{"formula": "LiMgHfPd", "sg": "P4/nmm", "case": "(001) surface", "xc": "learned potential, on a structure that it relaxed and DFT didn't", "ΔE_H* (MLFF energy and relaxation, not DFT-relaxed) [eV]": -0.52}
{"formula": "orthorhombic HfSnO4", "sg": "Cmmm", "xc": "r²SCAN+rVV10", "conduction-band density of states effective mass [m₀]": 0.37, "effective electron mass mn* in the direction of lowest mass [m₀]": 0.34, "m*e along the heaviest axis [m₀]": 0.43, "interband spacing to the next-higher band at the electron band edge [eV]": 2.00, "hole density-of-states effective mass [m₀]": 1.76, "smallest principal effective mass of holes [m₀]": 1.70}
{"formula": "tetragonal ScZrPt", "sg": "P4/nmm", "xc": "r2SCAN", "formation energy per atom [eV atom⁻¹]": -0.80}
{"formula": "Ca-doped Al22Ga14N36", "xc": "VASP (HSE06 on PBE+U geometries)", "Et − Ev [eV]": 1.055, "log₁₀ Cp [cm³/s]": -7.30, "temperature of the DLTS peak maximum [K]": 496, "electron radiative capture coefficient [10⁻¹³ cm³/s]": 0.176}
{"formula": "10^19.3 cm⁻³ Be-doped CuGaS2 from growth at 925 °C, Cu share 1 and anion share 1", "xc": "HSE (33% exact exchange) defect energies with mass action", "log₁₀(p/cm⁻³)": 19.27, "chemical potential excess over saturation [eV]": -0.320}
{"formula": "K2SrBr3Cl", "sg": "Pmc21", "xc": "r2SCAN", "volume per atom [Å^3/atom]": 35.6}
{"formula": "monoclinic FeCoSi2", "sg": "P21", "xc": "r2SCAN", "volume per atom [Å^3/atom]": 10.7}
{"formula": "antiperovskite Sc3InN", "sg": "Pm-3m", "case": "(100) surface", "xc": "r2SCAN", "specific surface energy [J/m²]": 1.46}
{"formula": "hexagonal MnCu4In", "sg": "P63mc", "xc": "r2SCAN", "ρ_calc [g/cm^3]": 8.55, "formation energy with respect to competing phases [meV per atom]": -15, "cohesive energy (E_coh) [eV atom⁻¹]": 3.60, "density of states at the Fermi level [per eV per atom]": 0.27}
{"formula": "AcAuPb", "sg": "F-43m", "xc": "r2SCAN", "ρ_calc [g/cm^3]": 11.04, "formation energy with respect to competing phases [meV per atom]": -57, "cohesive energy (E_coh) [eV atom⁻¹]": 4.08, "density of states at the Fermi level [per eV per atom]": 0.03}
{"formula": "orthorhombic AgHg", "sg": "Pmma", "xc": "r2SCAN", "magnetic moment per atom [μB/atom]": 0.00}
{"formula": "tetragonal Pd4Zn", "sg": "I4/m", "xc": "r2SCAN", "remark": "the magnetic order is undecided", "magnetic moment per atom [μB/atom]": 0.08}
{"formula": "hexagonal LaPdAs (10-12) surface", "sg": "P63/mmc", "xc": "r²SCAN+rVV10", "specific surface energy [J/m²]": 1.19}
{"formula": "Ca on 3-plane MgS on InP(110)", "xc": "Our DFT code (LDA)", "electron barrier Φe [eV]": 0.138, "work of separation (WoS) [J/m²]": 1.31}
{"formula": "HfO2: monoclinic HfO2 with 1 Ag, 2 N and 1 H added, and 3 O removed, structure d987ec", "xc": "r2SCAN", "energy referenced to the starting point [eV]": -0.19}
{"formula": "dimethylbis(methylamido)germanium(IV) at a process temperature of 120 °C", "xc": "Our DFT code (PBE-D3)", "TS energy on the oxide surface [eV]": -0.14, "ΔE_rxn on oxide [eV]": -0.57, "log10 of the selectivity toward oxide": 10.8}